formula  symmetry  case  method  remark  result
rhombohedral SnGeSb$_2$Se$_5$  R3m  -  r2SCAN+rVV10  -  wavenumber of the lowest-lying optical phonon at the Brillouin zone centre (negative if imaginary) 26.53 cm^-1
B19 MoIr  Pmma  -2% biaxial strain in the (001) plane  vdW-DF2  without LO-TO splitting  highest optical phonon frequency at Γ 201 cm^-1